DFT (r2SCAN) predicts that monoclinic SnGe₂O₆ in C2/c, #15 has a compression modulus of 78 GPa. DFT (r2SCAN) gives tetragonal AlTlGeSiO₆ in I4₁/a, #88 a calculated density of 4.51 g/cc, an energy above the convex hull of competing phases of 25 meV atom⁻¹ and a crystal binding energy relative to isolated atoms of 5.55 eV/atom. DFT (r2SCAN) predicts that cubic InMn₃O₆ in Ia3̄, #206 has an enthalpy of formation of -1.99 eV/atom. DFT (r2SCAN) gives Co4Ge3Sb6Te3 in R-3 (temperature: 300, carriers: electrons, doping: 19) a ratio of the maximum n-type power factor along the best axis to the worst-axis power factor at the same carrier concentration (AMSET, 300 K) of 1.2, a maximum n-type thermoelectric figure of merit at 300 K for an assumed κ_L of 0.83, an electron deformation potential of 2.2 eV, an electronic dielectric constant supplied to AMSET of 24.8, a zero-frequency dielectric constant ε(0) given to AMSET of 33.5 and an effective polar phonon energy of 26 meV. DFT (r2SCAN) predicts that tetragonal AgNa₂PS₄ in I4̄2m, #121 has a shear modulus of 10 GPa and a Young's modulus of 27 GPa. DFT (r2SCAN) gives trigonal Cd₃PbNaKO₆ in P3₁12, #151 a compression modulus of 104 GPa. DFT (r2SCAN) predicts that tetragonal Al₆PtPd₂ in P4/mmm, #123 has a photon-energy span of the hyperbolic band of 0.00 eV, a C* of 31, a lightness in CIE L*a*b* colour space of 86, a redness (a*) of -2, a CIELAB yellow-blue coordinate b* of 31 and a lowest plasma energy E_p over electric-field directions of 6.64 eV. r²SCAN+DMFT at 600 K with a fixed double counting gives orthorhombic GaFeMn₂ in Imm2, #44 a relative resistivity variation (assumed scattering rate 1/τ → 0.1/τ) of 1 %, a paramagnetic-state power factor at 600 K from dynamical mean-field theory of 0.0 μW/(cm K²) and an electronic thermal conductivity κ_e in the paramagnetic state at 600 K from DMFT of 9.2 W m⁻¹ K⁻¹. r²SCAN+rVV10 gives orthorhombic In₂Zn₄As₃I₅ in Pmm2, #25 a net spin moment of 0.00 μB/atom. DD-r²SCANH with spin-orbit coupling predicts that monoclinic AlInCd₂Sb₂Te₂ in C2, #5 has a calculated band-gap energy of 1.23 eV. DFT (r2SCAN) gives hexagonal GaLaC₃ in P6/mmm, #191 an enthalpy of formation of -0.38 eV/atom. DFT (PBEsol) predicts that hexagonal Tl₄Os₇Pr₂₃ in P6₃mc, #186 has an average volume per atom of 28.3 Å³ per atom. r²SCAN with the coupling to phonons predicts that rhombohedral MgLiB₃ in R3̄m, #166 (spin-orbit: if heavy) has a r2SCAN electronic specific heat coefficient γ, including any spin-orbit correction of 4.15 mJ/(mol K²). DFT (r2SCAN) gives CuBSe2 in P-4m2 a shear modulus of 51 GPa and a Young's modulus of 129 GPa. hybrid DFT (HSE06) gives hexagonal BeSe in P6₃/mmc, #194 a calculated band-gap energy of 1.07 eV. As measured, BeSe (F-43m) has a band gap of 4.0 eV. DFT (r2SCAN) predicts that the (001) surface plane of monoclinic V₂Zr₂C₃ in C2/m, #12 has a surface energy per unit area of 2.38 J/m2.